compound, symmetry, system, method, remark, result
cubic Cu, Fm-3m, "in uniaxial strain normal to (111), lateral lattice held", DFT (PBEsol), -, true tensile stress (at 1.2% tensile strain) 3.32 GPa; true tensile stress (at 3% tensile strain) 7.75 GPa; true tensile stress (at 6% tensile strain) 13.8 GPa; true tensile stress (at 9% tensile strain) 18.3 GPa; true tensile stress (at 12% tensile strain) 21.6 GPa; true tensile stress (at 15% tensile strain) 23.8 GPa
rearranged form of amorphous SiO2 with F, -, "one impact of a neutral 5 eV H atom, incident along the normal, on a line that passes 0.56 Å from F 1.4 Å below the top and 0.92 Å from Si 2.3 Å below the top, slab at 0 K", r2SCAN molecular dynamics, "one trajectory, not a mean; a learned potential made the glass", "kinetic energy of the atoms that stay (at the run's end, after 108 fs) 0.56 eV; gain in potential energy (at the run's end, after 108 fs) 0.76 eV; energy carried off by the damping that stands for the surrounding solid (at the run's end, after 108 fs) 0.08 eV"
ZnO, -, "yttrium replacing zinc (Y_Zn), charge +1", DFT (r2SCAN), -, distance from Y to O (the 3 nearest O) 2.13 Å; stretching force constant between Y and O (the 3 nearest O) 10.4 eV/Å²; distance from Y to O (the 4th nearest O) 2.16 Å; stretching force constant between Y and O (the 4th nearest O) 8.8 eV/Å²
gas-phase reaction Cu(hfac)2(NMe3) → Cu(hfac)2 + NMe3, -, hfac: hexafluoroacetylacetonato, a collision-limit estimate on ωB97M-V//PBE0-D3(BJ), not checked against measurements, log10 of an upper bound on the high-pressure rate constant in s⁻¹ (200 °C) 9.2; log10 of an upper bound on the high-pressure rate constant in s⁻¹ (300 °C) 10.8; log10 of an upper bound on the high-pressure rate constant in s⁻¹ (400 °C) 11.9
H-covered Si(111), -, "reaction SiHCl3(g) + H* → SiHCl2* + HCl(g) (exchange with a surface group; the two bonds swap partners) at a surface Si atom, 1.15 nm² cell", r2SCAN+rVV10, not checked against measurements, "adsorption energy before reaction (negative if bound) -0.25 eV; reaction energy (from the separated reactants to the separated products) 0.62 eV; reaction energy (from the separated reactants to the adsorbed products, before desorption) 0.41 eV; desorption energy of the gaseous product 0.21 eV"
Mo substituting for Cu at the (101)[010] symmetric tilt grain boundary in θ-CuAl2, -, 1.08 solute atoms per nm², PBEsol + Landauer transport, the same calculation in r2SCAN missed its lab check on pure metals' clean boundaries; a lower structure of the clean boundary exists; may not be converged, specific resistance added to the clean boundary's 0.256 fΩ m²; specific resistance 0.894 fΩ m²; mean electron reflection probability 47.5 %; Landauer conductance per area 0.5314 ×10¹⁵ S/m²
cubic Ta, Im-3m, Te replacing Ta at the peak of the γ-surface path for a 1/2[1-11] displacement on (110), RPBE on r2SCAN geometries, not checked against measurements, "segregation energy (on the site nearest the fault plane, negative if bound) -0.332 eV"
Mo3/Rh(111), -, lowest flat-lying form, DFT (PBEsol), -, shortest Mo-Mo distance within the cluster 2.42 Å; shortest distance to a surface Rh atom 2.48 Å; net Bader charge on the cluster 1.29 e; net Hirshfeld spin moment on the cluster 0.0 μB; adhesion energy against the free cluster frozen in this shape (positive if bound) 11.82 eV